Calculated properties

Task: estimate the r2SCAN+rVV10//rev-vdW-DF2 result for the reaction Hf(NH2)Cp2* → Hf(NH2)(Cp)* + (Cp)* on Hf/N-terminated HfN(100) (remark: this method puts whole depositions too far uphill).
Answer: reaction energy E$_{rxn}$, non-interacting separate adsorbates -0.48 eV

Q: What does optB88-vdW//rev-vdW-DF2 give for H$_{2}$O* → OH* + H* on Ru(10-15) precovered with 0.6 cymene nm⁻² (1.69 nm² cell, cymene: p-cymene) (remark: not checked against measurements; the search may have missed a lower arrangement of the layer)?
A: The reaction energy E$_{rxn}$, non-interacting separate adsorbates is -0.87 eV.

Q: What does rev-vdW-DF2 give for AlHF(ads) → AlH(ads) + F(ads) on the Pt(111) surface (remark: this method puts whole depositions too far uphill)?
A: The reaction energy E$_{rxn}$, non-interacting separate adsorbates is 1.40 eV.

Task: estimate the r2SCAN+rVV10//rev-vdW-DF2 result for the reaction Ni(acac)2* + H* → Ni(acac)* + Hacac* on Al-terminated NiAl(100) (Hacac: acetylacetone (enol), acac: acetylacetonate) (remark: this method puts whole depositions too far uphill).
Answer: reaction energy E$_{rxn}$, non-interacting separate adsorbates 0.09 eV

Task: estimate the r2SCAN+rVV10//rev-vdW-DF2 result for the reaction Al(dmap)Cl2* → AlCl2* + dmap* on Al/Cu-terminated η2-CuAl(001) (axes b < c < a) (dmap: 1-dimethylamino-2-propoxide) (remark: this method puts whole depositions too far uphill).
Answer: reaction energy E$_{rxn}$, non-interacting separate adsorbates 0.60 eV

Q: What does RPBE//r2SCAN+rVV10 give for the etch step (*Ge)2(*GeH)Ge(OH) + HBr(g) → (*Ge)(*GeH)GeBr(OH) + *GeH (HBr breaking the Ge-Ge back bond) on Ge(100)-2×1 with each dimer capped by one OH and one H and all OH aligned along one side of the row (at the Ge initially bonded to O at 1.80 Å and to Ge at 2.44, 2.45 and 2.52 Å, breaking its 2.44 Å bond, 1.28 nm² cell) (remark: not checked against measurements)?
A: The energy of reaction (infinitely separated reactants to product) is 0.20 eV.

Q: What does rev-vdW-DF2 give for conversion of surface-bound cyclo[CCHCH(O)CHCH] to cyclo[CCCHCH(O)CH] by O adatoms, with OH* as co-product, on Ir(100) (remark: not checked against measurements)?
A: The reaction energy E$_{rxn}$, non-interacting separate adsorbates is -0.11 eV.

Q: What does optB88-vdW//rev-vdW-DF2 give for the reaction AlH(EtCp)* → Al(EtCp)* + H* on Al/Ru-terminated RuAl(110) (remark: this method puts whole depositions too far uphill; an adsorbate's ring lies on the surface, and has nearly left its metal)?
A: The reaction energy E$_{rxn}$, non-interacting separate adsorbates is -0.13 eV.